Simulation summary

reaction Ru(cymene)(chd)* → Ru(cyclo[C(CH(CH3)2)CHCHC(CH2)CHCH])(chd)* + H* on Ru(0001) precovered with 5.7 NH per nm², 1.59 nm² cell, chd: 1,3-cyclohexadiene, cymene: p-cymene by optB88-vdW//rev-vdW-DF2 (remark: the same calculation in rev-vdW-DF2 missed its lab check on clean surfaces' barriers; any barrier to entering the layer is left out) -> apparent activation barrier, referenced to the gas-phase reactant -0.45 eV
SrGa2 in P6/mmm, r2SCAN structure by LAK + Boltzmann transport with a constant mean free path (remark: not checked against measurements) -> transverse orbital magnetoresistance Δρ/ρ at Bλ = 100 T nm (averaged over three axes) 0.42 %, transverse orbital magnetoresistance Δρ/ρ at Bλ = 1000 T nm (averaged over three axes) 18 %, orbital Δρ/ρ (B ∥ I, three-axis average, Bℓ = 100 T nm) 0.093 %, orbital Δρ/ρ (B ∥ I, three-axis average, Bℓ = 1000 T nm) 4.2 %
the reaction CCCHCHCHCC* → CHCHCC* + CHCC* on Mo(110) by rev-vdW-DF2 (remark: this method missed its lab check) -> activation energy from the adsorbed reactant 1.13 eV
electron-impact ion-pair formation from gas-phase RuCl(OH) giving Ru(OH)⁺ and Cl⁻ by ωB97M-V//ωB97X-D3(BJ) (remark: not checked against measurements) -> reaction threshold energy from thermochemistry at 0 K 8.22 eV